First-principles data

Ca2Pd4SnSi3 (P-4m2, tetragonal), Ge(Si) (5-fold site), 1 of 12 replaced
functional: LDA
remark: doubtful: it includes the strain energy of another functional's geometry
substitutional energy: 0.3 eV

Ta17CuN18 (R3m, rhombohedral)
functional: HISS
D(E) averaged from about 0.4 eV below to about 0.4 eV above EF: 0.142 states/eV per atom

Cd4SnSe5 (C2/m), neutral Se vacancy (site 3 of 3), 30-atom cell, from the pure elements
functional: r2SCAN+D3(BJ)-ATM
remark: doubtful: it includes the strain energy of another functional's geometry
energy of formation: 3.0 eV

La2Pd3InGa4 (C222, orthorhombic), Pb(Ga) (site 1 of 3), 1 of 12 replaced
functional: PBEsol
lattice parameter along the a axis: 6.138 angstrom
lattice parameter b: 6.145 angstrom
lattice parameter c: 10.73 angstrom
average distance from the dopant site to its 4 nearest neighbors: 2.696 angstrom
ΔV_atom/V_atom: 1.896 %

RbGaSbH (P3m1), (11-20) surface, 8.7 Å film
functional: LDA
remark: doubtful: it includes the strain energy of another functional's geometry
surface energy: 0.5 J/m^2

YPd2Si (Pnma, orthorhombic), (100) surface, 10.9 Å thick layer
functional: r2SCAN+SOC
remark: doubtful: it includes the strain energy of another functional's geometry
surface energy: 1.7 J/m^2

Cd2Ga8P8SeS (Pm, monoclinic)
functional: r²SCAN
electron effective mass: 0.16 m₀

Na4Al2Sc2Te3Se5 (Cm, monoclinic)
functional: revTPSS
direction-averaged hole mass mh (harmonic mean): 0.414 m₀

K3CrO8 (I-42m, tetragonal), neutral V(K) (8-fold site), 24-atom supercell, elemental reference states
functional: OFR2
remark: doubtful: it includes the strain energy of another functional's geometry
energy of formation: 3.6 eV

Y3Zn2Ga4 (C2/m, monoclinic), Zr(Y) (site 2 of 2), 1 of 9 replaced
functional: r2SCAN+SOC
D(E) averaged from about 0.4 eV below to about 0.4 eV above EF: 0.439 states/eV per atom

MgSc2Zn (P4/mmm, tetragonal), (110) surface, 4.7 Å thick layer
functional: r²SCAN
work function: 3.6 eV

Ca3Sc2HfAs6 (C2/m)
functional: MACE-MPA-0 (machine-learned potential)
Hill shear modulus: 30.11 GPa
VRH Young's modulus: 78.19 GPa
ν_VRH: 0.299
longitudinal sound speed in the polycrystalline material: 4.586 km s⁻¹
polycrystalline transverse sound velocity: 2.458 km s⁻¹
Debye temperature from elastic constants: 286.2 K

Pd2CuIn (I4/mmm, tetragonal), (100) surface, 8.1 Å thick layer
functional: vdW-DF3-opt1
calculated bandgap: 0.0 eV

K2CeAg2S4 (C2/m)
functional: r²SCAN
E_form: -1.3 eV per atom

Ca2CdI6 (P-31m)
functional: HSE06+D3(BJ)
calculated largest energy gap near the Fermi level: 3.478 eV
calculated energy of the lowest unoccupied state relative to the highest occupied state: 3.478 eV

Hf3Ta4C7 (P-1, triclinic), W(Hf) (site 2 of 2), 1 of 6 replaced
functional: r²SCAN
D(E) averaged from about 0.4 eV below to about 0.4 eV above EF: 0.276 states/eV per atom

Cs3CdCl5 (I4/mcm, tetragonal), Ga(Cd), 1 of 4 replaced
functional: HSE06
calculated largest energy gap near the Fermi level: 2.798 eV
calculated energy of the lowest unoccupied state relative to the highest occupied state: 1.297 eV
M_tot per cell: 1 μB
largest single-site spin moment (m_max): 0.332 μB

Pb3Sn2STe4 (R3m), (11-20) surface, 8.9 Å film
functional: r²SCAN
average nearest-neighbor distance: 2.916 angstrom
distance between the top and bottom atomic planes of the slab: 7.154 angstrom
closest atom–atom distance: 2.634 angstrom

Ge4C (R-3m, rhombohedral), Al(Ge) (site 3 of 4), 1 of 24 replaced
functional: PBEsol
D(E) averaged from about 0.4 eV below to about 0.4 eV above EF: 0.109 states/eV per atom

Ta2O5 (Pmmn), Rh substituting for Ta, 25% Rh
functional: PBEsol+DMFT
largest paramagnetic-state d-shell local moment at long times: 0.224 μB
largest instantaneous d-shell magnetic moment: 1.481 μB

HfTi2Te6, neutral Hf(Ti) in a sheet, 36 atoms/cell
functional: r2SCAN+D3(BJ)
calculated energy of the lowest unoccupied state relative to the highest occupied state: 0.000 eV

Sr3Ca2Al5Sn (P-6m2, hexagonal), Cd(Ca), 16.7% Cd-doped
functional: r²SCAN
D(E) averaged from about 0.4 eV below to about 0.4 eV above EF: 0.410 states/eV per atom

Bi5SbSe2Te7 (P1, triclinic), I(Se) (next to 6 Bi), 1 of 4 replaced
functional: LDA
remark: doubtful: it includes the strain energy of another functional's geometry
substitutional energy: 0.1 eV

NaGaGeO4 (I-4, tetragonal), S(O), 1 of 20 replaced
functional: HSE06
calculated largest energy gap near the Fermi level: 4.360 eV
calculated energy of the lowest unoccupied state relative to the highest occupied state: 4.360 eV

Sc4SiPS2 (I-4m2, tetragonal), (100) surface, 13.1 Å thick layer
functional: PBEsol
D(E) averaged from about 0.2 eV below to about 0.2 eV above EF: 0.254 states/eV per atom

Ni3InSnSe2 (R-3m, rhombohedral)
functional: vdW-DF-cx
D(E) averaged from about 0.4 eV below to about 0.4 eV above EF: 0.541 states/eV per atom

HfTiV2N4 (R3m, rhombohedral), (11-20) surface, 7.5 Å thick layer
functional: PBEsol
work function: 3.5 eV

Nb6SnS8 (P-3, trigonal), Cl(S) (4-fold site), 1 of 24 replaced
functional: HSE06
D(E) averaged from about 0.4 eV below to about 0.4 eV above EF: 0.141 states/eV per atom

Nb6WRh (I4/mmm, tetragonal), Pt(Rh), 1 of 4 replaced
functional: r²SCAN
D(E) averaged from about 0.4 eV below to about 0.4 eV above EF: 0.747 states/eV per atom

Sn3Ge4SeTe6 (Cm), neutral Ge vacancy (site 1 of 4), 42-atom cell, from the pure elements
functional: r²SCAN
remark: doubtful
energy of formation: 0.1 eV

CdHg2STe2 (Cmc21, orthorhombic), (010) surface, 7.7 Å thick layer
functional: PBEsol
conduction band minimum below the vacuum level: 4.3 eV

pyrite-type GeN2 (Pa-3), C substituting for Ge, 1 in 16
functional: HSE06
substitutional energy: 5.9 eV